First-principles data

We ran r2SCAN+rVV10 on a surface Mo atom (bonded to 2 O and 10 Mo, and to O of the adsorbate; 1.1 Å below the adsorbate-free surface's top heavy atom) beside reacted SiMe3(OMe) (split into C3H9Si (on O) and CH3O (on Mo)) on (110) surface of molybdenum with a 2×1 superstructure of oxygen in threefold hollows at half-monolayer coverage (adsorbate coverage of 0.89 per nm²) (remark: other products may be lower) and found that its min. Mo-O bond distance is 2.03 Å, its largest bonded Mo–O distance is 2.25 Å, its length of the shortest molybdenum–molybdenum bond is 2.68 Å, its length of the longest molybdenum–molybdenum bond is 3.18 Å and its Mo–O bond length to the adsorbate is 2.22 Å.